Calculated properties

formula  space group  method  result  measured
CaGe2O5  P-1  HSE06 hybrid DFT  calculated Eg^dir 4.65 eV  -
Mg2InSbN4  Pmn2_1  HSE06 hybrid DFT  calculated Eg^dir 2.28 eV; calculated E_gap with SO coupling 2.28 eV  -
OsSbTe  P2_1/c  HSE06 hybrid DFT  calculated Eg^dir 1.95 eV; calculated E_gap with SO coupling 1.49 eV  -
PtGeS  Pca2_1  HSE06 hybrid DFT  calculated Eg^dir 2.01 eV; calculated E_gap with SO coupling 1.45 eV  -
ordered GeTe0.5Se0.5  R-3m  HSE06+D3  calculated Eg^dir 0.32 eV; calculated E_gap with SO coupling 0.17 eV; crystallographic density Dx 6.35 g/cm^3; formation energy ΔEcp relative to the most competing phases 43 meV per atom  -
Ag2GeO3  P2_12_12_1  r2SCAN meta-GGA  calculated Eg^dir 0.50 eV  -
HgCdSbCl  Pmma  HSE06 hybrid DFT  calculated Eg^dir 1.80 eV; calculated E_gap with SO coupling 1.54 eV  -
CsGeTaS5  P-1  HSE06 hybrid DFT  calculated Eg^dir 1.85 eV; calculated E_gap with SO coupling 1.84 eV  CsGeTaS5 (triclinic): band gap 1.99 eV